Computed values

With r²SCAN, we obtain for Sc$_{3}$CuSn$_{3}$ [C2/m] a ΔE$_{f}$ of -0.6 eV per atom.